Calculated properties

Crystal	Symmetry	Case	Method	Remark	Result
K2Cu2GeS4	P2/c	negative charge carriers (e⁻)	HSE06 + SOC	-	Seebeck coefficient S at T = 600 K and doping concentration 1e+18 cm⁻³ -478 uV/K; Seebeck coefficient S at T = 600 K and doping concentration 1e+19 cm⁻³ -285 uV/K; Seebeck coefficient S at T = 600 K and doping concentration 1e+20 cm⁻³ -128 uV/K; Seebeck coefficient S at T = 600 K and doping concentration 1e+21 cm⁻³ -69 uV/K
PtSe	P42/mmc	electrons	HSE06 + SOC	-	Seebeck coefficient S at T = 600 K and doping concentration 1e+18 cm⁻³ -564 uV/K; Seebeck coefficient S at T = 600 K and doping concentration 1e+19 cm⁻³ -368 uV/K; Seebeck coefficient S at T = 600 K and doping concentration 1e+20 cm⁻³ -187 uV/K; Seebeck coefficient S at T = 600 K and doping concentration 1e+21 cm⁻³ -78 uV/K
BiB4O6(OH)3	P-1	negative charge carriers (e⁻)	r2SCAN + SOC	The electrons are so heavy that they may hop rather than move in bands, which the calculation assumes	Seebeck coefficient S at T = 600 K and doping concentration 1e+18 cm⁻³ -734 uV/K; Seebeck coefficient S at T = 600 K and doping concentration 1e+19 cm⁻³ -536 uV/K; Seebeck coefficient S at T = 600 K and doping concentration 1e+20 cm⁻³ -337 uV/K; Seebeck coefficient S at T = 600 K and doping concentration 1e+21 cm⁻³ -137 uV/K
Ru2TiGe	Fm-3m	holes in the valence band	HSE06 + SOC	-	Seebeck coefficient S at T = 600 K and doping concentration 1e+18 cm⁻³ 486 uV/K; Seebeck coefficient S at T = 600 K and doping concentration 1e+19 cm⁻³ 294 uV/K; Seebeck coefficient S at T = 600 K and doping concentration 1e+20 cm⁻³ 123 uV/K
SrInTaO5	C2/c	negative charge carriers (e⁻)	r2SCAN + SOC	-	Seebeck coefficient S at T = 600 K and doping concentration 1e+18 cm⁻³ -490 uV/K; Seebeck coefficient S at T = 600 K and doping concentration 1e+19 cm⁻³ -295 uV/K; Seebeck coefficient S at T = 600 K and doping concentration 1e+20 cm⁻³ -123 uV/K
ZnSe	R3m	negative charge carriers (e⁻)	r2SCAN + SOC	-	Seebeck coefficient S at T = 600 K and doping concentration 1e+18 cm⁻³ -324 uV/K; Seebeck coefficient S at T = 600 K and doping concentration 1e+19 cm⁻³ -146 uV/K; Seebeck coefficient S at T = 600 K and doping concentration 1e+20 cm⁻³ -44 uV/K
Na5Hf2F13	C2/m	holes in the valence band	HSE06 + SOC	The holes are so heavy that they may hop rather than move in bands, which the calculation assumes	Seebeck coefficient S at T = 600 K and doping concentration 1e+18 cm⁻³ 823 uV/K; Seebeck coefficient S at T = 600 K and doping concentration 1e+19 cm⁻³ 624 uV/K; Seebeck coefficient S at T = 600 K and doping concentration 1e+20 cm⁻³ 426 uV/K; Seebeck coefficient S at T = 600 K and doping concentration 1e+21 cm⁻³ 225 uV/K
alpha-Al2O3	R-3c	negative charge carriers (e⁻)	r2SCAN + SOC	-	Seebeck coefficient S at T = 600 K and doping concentration 1e+18 cm⁻³ -464 uV/K; Seebeck coefficient S at T = 600 K and doping concentration 1e+19 cm⁻³ -270 uV/K; Seebeck coefficient S at T = 600 K and doping concentration 1e+20 cm⁻³ -104 uV/K